- GaAsS2Se2 in Pm: PBE+D3(BJ) average of the 6 shortest interatomic distances from the As site 2.512 Å